compound & space group & system & method & result & measured \\
\hline
monoclinic LaY$_5$As$_6$ & C2/m & - & MS-PBEl & density of electronic states g(E) within roughly 0.4 eV on either side of the Fermi level 0.103 states/eV per atom & - \\
MgZn2O3 & P-3m1 & (11-20) surface, 6.0 Å film & DFT (PBEsol) & surface energy per unit area 1.74 J/m^2 & - \\
cubic Laves phase EuPt$_2$ & - & Ir-on-Pt substitution, 1-in-16 replacement & HSE06 hybrid DFT & substitution energy 0.89 eV & - \\
L10 NiFe & P4/mmm & - & DFT (PBEsol) & density of electronic states g(E) within roughly 0.4 eV on either side of the Fermi level 0.835 states/eV per atom; spin polarization around the Fermi energy -23.86 %; maximum site-projected spin moment 2.538 μ_B; spin-orbit-induced magnetic anisotropy energy (positive for an easy axis) 0.043 meV per atom; MCA energy density (+ easy axis, − easy plane) 0.645 MJ/m³; orbital moment of the most magnetic element 0.051 μ_B & Fe0.5Ni0.5 (alloy, Fm-3m): ordered moment 2.6 μB (for Fe, neutron diffraction and magnetometry); NiFe (L1_0, P4/mmm): magnetic anisotropy constant 1.3 MJ/m³ (uniaxial Ku, partially ordered, order parameter 0.4) \\